| Crystal | Space group | System | Method | Remark | Result |
|---|---|---|---|---|---|
| Cd3Hg2ZnTe6 | Pm | neutral Cd-on-Te antisite (site 1 of 6), 24-atom cell, from the pure elements | r2SCAN meta-GGA | - | formation energy 2.26 eV |
| Sc2SnSe | R-3m | - | PET-OMAD-S (machine-learned potential) | - | volume per atom 21.6 Å^3/atom |
| PbSnSSe(010) slab | Cm | film thickness 10.6 Å | r2SCAN meta-GGA | - | specific surface energy 0.39 J m-2 |
| Rb2NaMnO4(010) slab | P21/m | film thickness 14.9 Å | r2SCAN meta-GGA | - | calculated electronic band gap 1.49 eV |
| Y2InSn2 | P4/mbm | - | DFT (PBEsol) | doubtful | near-Fermi-level density of states (DOS, window half-width ≈ 0.2 eV) 0.565 states/eV per atom |
| NbW2Si6 | I4/mmm | - | r2SCAN meta-GGA | - | volume per atom 13.8 Å^3/atom |
| FePt2(001) slab | I4/mmm | film thickness 11.3 Å | MS-B86bl | - | near-Fermi-level density of states (DOS, window half-width ≈ 0.2 eV) 0.667 states/eV per atom; degree of spin polarisation around EF -27.43 %; max. atomic spin moment ms 3.194 μB |
| TiPtPdAu | I-4m2 | - | mBEEF | doubtful: it includes the strain energy of another functional's geometry | formation enthalpy -0.75 eV/atom |
| LaTiSb2 | P4/nmm | neutral antisite titanium on the lanthanum sublattice (TiLa), 32-atom host supercell | r2SCAN+SOC | - | near-Fermi-level density of states (DOS, window half-width ≈ 0.4 eV) 0.723 states/eV per atom |
| YZrZn2(110) slab | P4/mmm | film thickness 9.6 Å | r2SCAN+SOC | - | specific surface energy 1.32 J m-2 |
| CaIn6Sn | P4/mmm | neutral calcium vacancy defect (VCa), 32-atom host supercell | DFT (PBEsol) | doubtful | near-Fermi-level density of states (DOS, window half-width ≈ 0.4 eV) 0.436 states/eV per atom |
| Sc2AlSi2 | P4/mbm | - | DFT-LDA | - | near-Fermi-level density of states (DOS, window half-width ≈ 0.2 eV) 0.330 states/eV per atom |